Calculated properties

hybrid DFT (HSE06) predicts that an O vacancy with added 2 H near the interface of amorphous HfO2 on amorphous InGa3Zn2O8 (0.7 Å into the amorphous InGa3Zn2O8 from interface 1) (remark: one site in one model; the passivant doesn't stay bonded at the defect) has a net spin moment, q = +2 of 0.00 μB. hybrid DFT (HSE06) gives a near-interface O vacancy with 2 N substituted for 2 O beside it, for amorphous La2O3 on amorphous SiO2 (1.8 Å from interface 1 on the amorphous La2O3 side) (remark: one site in one model; involves a charge at which two N have bonded as N2 or its anion; the defect moves or rebonds away from this site) a net spin moment, q = +5 of 1 μB and a maximum on-site spin moment from Hirshfeld partitioning, on N, charge state +5 of 0.39 μB.